monoclinic Ba2ZnF6 in P21/c, #14; r²SCAN; electron density of states mass: 0.53 m_e; effective density of conduction states at 300 K: 9.7e+18 per cm³; distance to the next conduction band: 1.69 eV; hole mass: 36 m_e; hole density of states mass: 18 m_e; effective density of valence states at 300 K: 1.9e+21 per cm³
orthorhombic Sc6NiAg2 in Amm2, #38; r²SCAN; volume: 21.1 Å³ per atom
Y2ScRhAl3Si2 in Amm2; r²SCAN; energy of formation: -0.90 eV per atom
monoclinic LaAu11Ga in C2/m, #12; r²SCAN; states at Fermi level with spin-orbit coupling: 0.30 per eV per atom
triclinic C8H5Br3FNO in P-1, #2; r²SCAN+rVV10; electron mass (at 3° from a): 2.5 m_e; electron mass (at 16° from [01−1]): 6.0 m_e; electron mass (at 12° from [011]): 26 m_e
orthorhombic Zn2Ga in Cmcm, #63; r²SCAN; interband ε2 (3 eV): 8.2; interband ε2 (5 eV): 1.3
RbCeIn2Cl6 in R3; r²SCAN+U shifted to the HSE06 gap; refractive index at long wavelengths: 1.69; electronic permittivity: 2.86; refractive index at 589 nm: 1.72; birefringence at long wavelengths: 0.008; birefringence at 589 nm: 0.008; Abbe number: 36
Cs3YF6 in P21/c; r²SCAN; nearest neighbours (Y–F): 2.18 Å; nearest neighbours (Cs–F): 2.89 Å
monoclinic Cs2Rb3IrO6 in C2/m, #12; r²SCAN; states at the Fermi level per eV per atom of its element (Ir 5d): 2.12; states at the Fermi level per eV per atom of its element (O 2p): 0.66
tetragonal CaAuZn2Sn in I4mm, #107; r²SCAN; mean Bader basin volume (Ca): 15.0 Å³; mean Bader basin volume (Au): 28.6 Å³; mean Bader basin volume (Zn): 16.9 Å³; mean Bader basin volume (Sn): 29.9 Å³
orthorhombic Pd8GaAs2 in Immm, #71; r²SCAN; mean Bader basin volume (Pd): 15.9 Å³; mean Bader basin volume (Ga): 11.8 Å³; mean Bader basin volume (As): 14.6 Å³
InGeTaO6 in P-31c; r²SCAN; gap slope with pressure: 47.2 meV/GPa; calculated gap slope with log volume: -8.50 eV; calculated least direct gap slope with log volume: -7.98 eV; hydrostatic bulk modulus: 180 GPa
monoclinic chromium(III) fluoride in C2/m, #12; r²SCAN+U+rVV10; energy above hull: 99 meV/atom; density: 3.67 g/cm³ [measured: CrF3 (R-3c): density = 3.8 g/cm³ (288 to 298 K)]
Rb2TaBr4Cl2 in C2/m; HSE06; calculated band gap: 1.53 eV
hexagonal Zr4SbAs2P in P-6m2, #187; r²SCAN (remark: metallic, and in good metals electrons carry most of the heat); bulk over shear modulus: 1.78; longitudinal sound speed: 5.70 km/s; transverse sound speed: 3.23 km/s; mean sound speed: 3.60 km/s; Debye temperature: 388 K; minimum lattice thermal conductivity: 0.89 W/(m K)
trigonal CsKPaCl6 in P-31c, #163; r²SCAN+rVV10; sizes of spin moments (with spin-orbit coupling, Pa): 0.85 μB; net spin moment (with spin-orbit coupling): 0.93 μB per formula unit